{"formula": "antimony triselenide", "case": "ultrathin sheet", "xc": "DFT (PBE)", "ionization potential (IP) [eV]": 5.2}
{"formula": "tin monoselenide", "case": "ultrathin sheet, strained +4.8% along both in-plane axes", "xc": "HSE06@PBE", "ionization potential (IP) [eV]": 5.2}
{"formula": "InSe", "case": "sheet, +2% biaxial strain in its plane", "xc": "PBEsol+D3(BJ)", "ionization potential (IP) [eV]": 5.9}
{"formula": "ZrAsBr", "case": "sheet, +2.4% uniaxial strain in its plane, at right angles to a shortest lattice vector, other dimensions held", "xc": "DFT-LDA", "remark": "doubtful", "ionization potential (IP) [eV]": 5.4}
{"formula": "InSbTe3", "case": "ultrathin sheet", "xc": "DFT (PBEsol)", "remark": "doubtful", "ionization potential (IP) [eV]": 4.8}
{"formula": "SnHfS4", "case": "ultrathin sheet, using the SnPtS4 cell parameters", "xc": "optB88-vdW", "ionization potential (IP) [eV]": 6.5}
{"formula": "Zn2NBr", "case": "ultrathin sheet", "xc": "WC", "remark": "doubtful", "ionization potential (IP) [eV]": 4.4}
{"formula": "Bi2Br3I3", "case": "sheet, +4.8% uniaxial strain in its plane, at right angles to a shortest lattice vector", "xc": "DFT (PBE)", "remark": "doubtful", "ionization potential (IP) [eV]": 6.8}